DFT results

We ran Meep, on r²SCAN on monoclinic YHf3N4 (C2/m) and found that its wire-grid extinction ratio at 365 nm is 3.3 dB and its wire-grid transmittance at 365 nm is 68 %.
We ran r2SCAN on the (10-10) surface of NaLi2Pb3 (P6/mmm) and found that its surface energy is 0.4 J/m2.
When hexagonal Hf6CoAl2 (P-62m) is calculated with r2SCAN, the net magnetic moment is 0.0 μB/atom.
When orthorhombic Hf2ZrCo2Si3 (Cmcm) is calculated with r2SCAN, the volume is 15 Å³/atom.
When rhombohedral Sn2O3 (R-3) is calculated with Meep, on r²SCAN with the gap of HSE06, the wire-grid extinction ratio at 365 nm is 0.4 dB and the wire-grid transmittance at 365 nm is 96 %.
We ran r2SCAN on monoclinic Pd5B (C2/m) and found that its density is 10.83 g/cm³, its energy above competing phases is 8 meV/atom, its cohesive energy is 4.66 eV/atom and its states at Fermi level is 0.31 per eV per atom.
When orthorhombic Sr3GeO (Pnma) is calculated with r2SCAN, the calculated band gap is 0.6 eV.
We ran r2SCAN on the (112) face of tetragonal ThCu2Si2 (I4/mmm) and found that its surface energy is 1.5 J/m2.